Computed values

Calculations on Ca1 O6 Se1 Ti1 (P$\bar{3}$1c, trigonal) with DFT (r2SCAN) yield a quadrupole coupling size (O) of 8.07 MHz and a highest NQR line (O) of 2.40 MHz.
Calculations on In3SeF7 (P3m1) with r²SCAN+rVV10 yield a hole mass (in the ab plane) of 6.8 m_e and a hole mass (along c) of 2.3 m_e.